Simulation summary

1. HfSSe [P3m1, No. 156], ultrathin sheet, layer number N = 1: r2SCAN+rVV10 (remark: doubtful) IP 6.00 eV
2. ScZnInO4 [R3m, No. 160], (11-20) slab, 8.5 Å thick film: MACE-MPA-0 (machine-learned potential) surface energy 1.00 J/m2
3. 6R-TaS2 [R3m, No. 160], H_i^{×}, 24-atom supercell, Ta-rich conditions: vdW-DF (remark: doubtful: it includes the strain energy of another functional's geometry) formation energy E_f -0.40 eV
4. K2AgBi [Cmcm]: PBE+D3(BJ) ΔH_f -0.32 eV per atom
5. TiSi2, film with its surfaces parallel to the (010) planes, slab thickness of about 10 Å: GGA-PBE lattice constant a 4.803 Å, b-axis length 8.567 Å, mean nearest-neighbor separation 2.523 Å, z_max − z_min of the atomic positions 9.352 Å
6. Sn3CGe2 [P3m1, No. 156], (11-20) slab, 6.2 Å thick film: GGA-PBE (remark: doubtful) density of states N(E) averaged over approximately E_F ± 0.2 eV 0.290 states/eV per atom
7. HfZrTiGeO8 [P2, No. 3]: GGA-PBEsol ρ 5.753 g/cm³, mean nearest-neighbor separation 1.928 Å, lattice constant a 5.433 Å, b-axis length 5.452 Å, length of lattice vector c 5.715 Å, conventional unit cell angle β 117.9 deg
8. Rb2CaHfSe4 [C2/m]: GGA-PBEsol shortest interatomic distance d_min 2.656 Å
9. AlN, film with its surfaces parallel to the (10-10) planes, slab thickness of about 14 Å: PBE0@PBE conduction band minimum below the vacuum level 2.29 eV
10. Mo2SeTe3 [P3m1, No. 156], -2.25% biaxial strain in the (0001) plane: HSE calculated widest band gap in the vicinity of the Fermi level 0.899 eV, calculated energy gap between occupied and unoccupied states 0.899 eV
11. GeSi3 [Cm, No. 8], V_Si^{×} (site 1 of 9), 36-atom supercell, Ge-rich conditions: PET-OMat-S (machine-learned potential) formation energy E_f 3.34 eV
12. Al4P2AsSb [Cm, No. 8], (010) slab, 8.1 Å thick film: GGA-PBE IP 5.34 eV
13. K4NaCl5 [C2/m, No. 12]: LDA calculated minimum direct band gap 5.133 eV
14. Li2Sr2CTe [Pmn21], (100) surface, 6.2 Å film: GGA-PBEsol IP 2.96 eV
15. Mg3ZnO4 [R-3m, No. 166], (11-20) slab, 6.0 Å thick film: vdW-DF-C09 conduction band minimum below the vacuum level 3.06 eV
16. SnPb2Ge3Se6, ultrathin sheet: HSE calculated bandgap 1.52 eV
17. ScAl2As3 [P-6m2], neutral Sc vacancy, 24-atom cell: GGA-PBE density of states N(E) averaged over approximately E_F ± 0.4 eV 0.360 states/eV per atom
18. InAlZnO4 [R3m, No. 160], (11-20) slab, 8.2 Å thick film: HSEsol conduction band minimum below the vacuum level 3.99 eV
19. 6H-ZnS, (10-10) slab, 11.1 Å thick film: r2SCAN+D3(BJ)-ATM IP 5.37 eV; vs lab value: ZnS (phase not stated): ionisation energy 7.5 eV (photothreshold)
20. cubic CoSe2 [Pa-3, No. 205], (001) slab, 5.8 Å thick film: GGA-PBE mean nearest-neighbor separation 2.375 Å, slab thickness d between the centres of the outermost atoms 4.410 Å, shortest interatomic distance d_min 2.357 Å
21. InAl3As4 [Cm, No. 8], (010) slab, 6.1 Å thick film: PET-OMAD-S (machine-learned potential) surface energy 0.67 J/m2
22. HfTiO4 [P2_1/c, No. 14], (010) slab, 9.5 Å thick film: GGA-PBE IP 7.56 eV
23. chalcopyrite ZnSnAs2 [I-42d], (110) surface, 8.3 Å film: PET-OMAD-S+D3(BJ) (machine-learned potential) surface energy 0.88 J/m2
24. MgCo6Si2Ge4 [P-6m2, No. 187]: LDA density of states N(E) averaged over approximately E_F ± 0.4 eV 0.540 states/eV per atom